When Fe_3 on clean monoclinic HfO2(-111) (lowest total energy among the structures sampled, no cluster-surface reaction) is calculated with PBEsol (remark: the same calculation in r2SCAN+rVV10 missed its lab check), the ΔE per atom relative to bulk metal is 2.25 eV and the cohesive energy per atom of the adsorbed cluster, including its bonding to the surface, vs. free atoms (positive = bound) is 3.41 eV.

We ran r²SCAN+rVV10 on a 6-atom Ag cluster on bare TiN(111), ending in Ti (lowest form found, unreacted with the surface) (remark: this method missed its lab check; a larger cell may hold a lower, longer shape; the slab's magnetism may be an artefact) and found that its ΔE per atom relative to bulk metal is -0.25 eV, its cohesive energy per atom of the adsorbed cluster, including its bonding to the surface, vs. free atoms (positive = bound) is 3.43 eV, its E_frag (4 + 2 atoms, fragments adsorbed) is 0.39 eV and its E_frag (3 + 3 atoms, fragments adsorbed) is 0.31 eV.